Computed values

Within PBEsol on r²SCAN geometries, Si impurity in NbN [P-6m2] (rich limits set by the pure elements or spontaneous vacancies, ignoring other compounds) (remark: the same calculation in r2SCAN missed its lab check) is found to have an equilibrium activation energy of diffusion by Nb vacancies, from its most stable site (Nb-rich) of 6.75 eV, an equilibrium activation energy of diffusion by N vacancies, from its most stable site (Nb-rich) of 4.97 eV, an equilibrium activation energy of diffusion by Nb vacancies, from its most stable site (N-rich) of 3.21 eV and an equilibrium activation energy of diffusion by N vacancies, from its most stable site (N-rich) of 12.07 eV.